compound & symmetry & case & experiment & functional & result \\
\hline
CuRh3Y2 & R-3m & - & - & HSE06 & N(E) within ~0.2 eV of EF 0.588 states/eV per atom \\
In3Al2N4Sb & R3m & - & - & LDA & N(E) within ~0.2 eV of EF 0.126 states/eV per atom \\
Nb3C2 & R3m & - & - & optB88-vdW & N(E) within ~0.2 eV of EF 0.572 states/eV per atom \\
ZrWS3Se & P3m1 & - & - & optB88-vdW & N(E) within ~0.2 eV of EF 0.295 states/eV per atom; modulus of rigidity (Hill average) 30.85 GPa; Young's modulus (Voigt–Reuss–Hill average) 74.66 GPa; C11 143.7 GPa; C12 25.76 GPa; C13 13.00 GPa \\
RuY2P & Amm2 & - & - & BEEF-vdW & N(E) within ~0.2 eV of EF 0.563 states/eV per atom; avg. Fermi velocity vF 3.143 10⁵ m/s \\
Nb4N2SnS & P-6m2 & on the lattice of Nb4B2SnS & - & MS2 & N(E) within ~0.2 eV of EF 0.751 states/eV per atom \\
Ga2VTa & Amm2 & +0.8% biaxial strain in the (001) plane & - & HSE06 & N(E) within ~0.2 eV of EF 0.219 states/eV per atom; avg. Fermi velocity vF 3.937 10⁵ m/s; energy difference ΔE with respect to the unstrained lattice 1.648 meV/atom; half-trace of the in-plane stress tensor (compression negative) 2.136 GPa \\
Cu2LiSi & Fm-3m & - & - & r2SCAN & N(E) within ~0.2 eV of EF 0.215 states/eV per atom; avg. Fermi velocity vF 11.01 10⁵ m/s \\
Ag3Au2 & I4/mmm & at 3 GPa & - & HSE06 & N(E) within ~0.2 eV of EF 0.217 states/eV per atom \\
WNbSiC3 & P3m1 & - & - & WC & N(E) within ~0.2 eV of EF 0.440 states/eV per atom \\
PtFrF6 & R-3m & +1% biaxial strain in the (0001) plane & - & r2SCAN-L & N(E) within ~0.2 eV of EF 1.593 states/eV per atom; energy difference ΔE with respect to the unstrained lattice -0.154 meV/atom; half-trace of the in-plane stress tensor (compression negative) 0.229 GPa \\
WTa2CO2 & Amm2 & - & - & SCAN & N(E) within ~0.2 eV of EF 0.494 states/eV per atom \\
AlKO3 & P4mm & - & - & optB86b-vdW & N(E) within ~0.2 eV of EF 1.484 states/eV per atom \\
ordered PtTa0.75Nb0.25 & I4/mmm & - & - & PBEsol & N(E) within ~0.2 eV of EF 0.558 states/eV per atom; modulus of rigidity (Hill average) 131.2 GPa; Young's modulus (Voigt–Reuss–Hill average) 338.3 GPa; C11 497.8 GPa; C12 104.5 GPa; C13 188.2 GPa \\
VCu & Cmmm & - & - & AM05 & N(E) within ~0.2 eV of EF 1.097 states/eV per atom; avg. Fermi velocity vF 2.716 10⁵ m/s \\
CrNb3C4 & Pm-3m & - & - & MS1 & N(E) within ~0.2 eV of EF 0.286 states/eV per atom; spin polarisation in the vicinity of the Fermi level -5.03 %; largest atomic spin magnetic moment 2.366 Bohr magnetons \\
NiRuMo2 & P4/mmm & - & - & r2SCAN & N(E) within ~0.2 eV of EF 0.597 states/eV per atom; avg. Fermi velocity vF 5.355 10⁵ m/s; intraband plasma frequency ωp (isotropic average) 6.484 eV; in-plane Drude plasma frequency 6.448 eV; ωp ∥ c 6.554 eV; orientation-averaged ρλ product 7.391 10⁻¹⁶ Ω m² \\
Zr3Te5Se & R3 & - & - & BEEF-vdW & N(E) within ~0.2 eV of EF 0.265 states/eV per atom \\
Hf2GeN & P63/mmc & - & - & r2SCAN & N(E) within ~0.2 eV of EF 0.334 states/eV per atom \\
orthorhombic PtSi & Pnma & +6.75% shear strain between [010] and [100] & - & r2SCAN+SOC & N(E) within ~0.2 eV of EF 0.241 states/eV per atom; energy difference ΔE with respect to the unstrained lattice 10.99 meV/atom; shear stress 3.321 GPa \\
ZnCa2SrBa & P4/mmm & - & - & r2SCAN & N(E) within ~0.2 eV of EF 1.232 states/eV per atom; intraband plasma frequency ωp (isotropic average) 2.560 eV; in-plane Drude plasma frequency 2.566 eV; ωp ∥ c 2.546 eV; orientation-averaged ρλ product 23.32 10⁻¹⁶ Ω m²; basal-plane ρλ 24.56 10⁻¹⁶ Ω m² \\
ordered In0.5Ga0.5P0.75Sb0.25 & R3m & - & - & PBEsol & N(E) within ~0.2 eV of EF 0.031 states/eV per atom; modulus of rigidity (Hill average) 34.07 GPa; Young's modulus (Voigt–Reuss–Hill average) 87.00 GPa; C11 114.5 GPa; C12 42.98 GPa; C13 35.13 GPa \\
corundum V2O3 & - & -1% biaxial strain in the (10-10) plane & unstrained V2O3 (R-3c): ordered moment = 1.2 μB (for V) & r2SCAN & N(E) within ~0.2 eV of EF 0.445 states/eV per atom; spin polarisation in the vicinity of the Fermi level 100 %; largest atomic spin magnetic moment 1.649 Bohr magnetons \\
Al3CuAg2 & Pm & - & - & LDA & N(E) within ~0.2 eV of EF 0.314 states/eV per atom \\